Computed values

zinc-blende tin carbide [F-43m] by HSE06@PBE → calculated VBM–CBM gap 1.52 eV